Calculated properties

r²SCAN run on a regular C-C bond with added H and OH near the interface of SiO2 on the polar faces of 4H-SiC (model 4), 1.1 Å into the 4H-SiC from interface 1, the Si face, (0001), of 4H-SiC against SiO2 (remark: one site in one model; the defect moves or rebonds away from this site; a lower structure may be missing; its depth differs with its charge; not checked against measurements) finished: binding energy (positive if bound) relative to a free H atom and a free OH radical (charge +1 before and after) = 5.14 eV